According to HSE06 hybrid DFT, AuLi2AsSe4 (space group P-42m) (constrained to the AuLi2AsS4 lattice) (remark: doubtful: the step to a band edge, which was taken from another method's bands, may not hold here) has a computed minimum direct band gap of 0.782 eV.
At the MS2 level, In3Br2I (space group P-6m2) (remark: doubtful: it includes the strain energy of another functional's geometry) shows a formation energy from the elements of -0.5 eV per atom.
At the DFT-LDA level, YSc2AlN4 (space group C2) (biaxially strained by -1.5% in the (100) plane) (remark: doubtful: the gap is so narrow that the bands may be crossed or inverted) shows a computed minimum direct band gap of 0.143 eV.
According to SevenNet-0 (machine-learned potential), Mg3CdN (space group Pm-3m) has a lowest optical phonon frequency at Γ (imaginary shown as negative) of 97.33 cm^-1.
According to GGA-PBEsol, GeSi5 (space group Pm) (+2.4% [010]/[001] shear strain) has a computed band gap of 0.2 eV.
At the HSE06@PBE level, InPO3 (space group R3m) (-1.5% uniaxial deformation along [11-20]) shows a computed minimum direct band gap of 2.241 eV.
At the GGA-PBE level, CsLiTa2O6 (space group Fm-3m) shows a V/N of 13 Å3/atom.
At the GGA-PBEsol level, Co2InSb (space group P2_1) (+0.75% uniaxial deformation along [001]) shows a V/N of 15 Å3/atom.
According to GGA-PBEsol, IrNi7Si8 (space group Cm) (at 6 GPa) has a V/N of 12 Å3/atom.
At the GGA-PBE level, Zn3TeO6 (space group R3) shows a me* of 0.22 m0.
At the GGA-PBEsol level, SnGe3Si2N8 (space group Pm) (biaxially strained by +1.6% in the (001) plane) shows a lattice parameter along the a axis of 8.071 Å, a b lattice parameter of 3.126 Å, a c-axis length of 8.039 Å, a crystallographic density Dx of 4.771 g/cc, a nearest-neighbor distance averaged over all atoms of 1.806 Å and a minimum first-shell coordination distance d_min of Si of 1.743 Å.
According to rev-vdW-DF2, WReS4 (space group P-6m2) (at 4 GPa) has a DOS within ~0.2 eV of EF of 0.537 states/eV per atom and a maximum local spin moment of 0.000 μ_B.
According to AM05, Y2In3AlN6 (space group Cm) (on the lattice of Y2Sc3AlN6) has a me* of 0.12 m0.
At the DFT-LDA level, Ga2AlP3 (space group P3m1) shows a Voigt–Reuss–Hill shear modulus of 50.97 GPa, a Young's modulus (Voigt–Reuss–Hill average) of 129.0 GPa, an elastic tensor component C11 of 169.3 GPa, an elastic tensor component C12 of 58.29 GPa and an elastic tensor component C13 of 47.92 GPa.
At the MACE-MPA-0 (machine-learned potential) level, BAl3Sb2As2 (space group Amm2) shows an elastic-constant Debye temperature TD of 287.7 K.
At the GGA-PBEsol level, an ultrathin sheet of NiAsS3 (constrained to the NiPS3 lattice) shows a net spin moment of 0.2 μB/atom.
According to DFT-LDA, W3MoS8 (space group P-6m2) (remark: doubtful) has a me* of 0.65 m0.
At the GGA-PBE level, HfZr2O6 (space group C2) shows a computed minimum direct band gap of 4.663 eV.
At the GGA-PBE level, SnSi5Ge6 (space group Pm) (+5.4% [010]/[100] shear strain) shows a nearest-neighbor distance averaged over all atoms of 2.425 Å, a minimum first-shell coordination distance d_min of Ge of 2.385 Å and a distance from Ge to its farthest first-shell neighbor of 2.637 Å.
At the PBE+U level, Rb4NiV2O6 (space group C2/m) shows a net spin moment of 0.3 μB/atom.
At the SevenNet-l3i5 (machine-learned potential) level, ScTaO4 (space group Pc) shows a lowest optical phonon frequency at Γ (imaginary shown as negative) of 84.99 cm^-1.
According to GGA-PBEsol, MgSnN2 (space group Pna2_1) has a V/N of 14 Å3/atom.
At the PET-MAD-S 1.6 (machine-learned potential) level, an ultrathin sheet of Si (remark: without LO-TO splitting) shows a highest phonon wavenumber at q = 0 (without LO–TO splitting) of 609 cm^-1.
At the GGA-PBE level, fcc Fe (space group Fm-3m) (remark: not the ground state) shows an average Fermi velocity of 3.774 10⁵ m/s, a near-EF spin polarization of 14.83 %, a Voigt–Reuss–Hill shear modulus of 138.6 GPa, a Young's modulus (Voigt–Reuss–Hill average) of 341.1 GPa, an elastic tensor component C44 of 181.1 GPa and a maximum local spin moment of 1.030 μ_B. Experiment gives it a Young's modulus of 120 GPa (austenite (fcc), 1185 K, dynamic technique), a C44 of 77 GPa (fcc, 1428 K) and an ordered moment of 0.7 μB (fcc, for Fe, metastable fcc phase). Experiment gives Fe (Im-3m) a shear modulus of 83 GPa (298 K).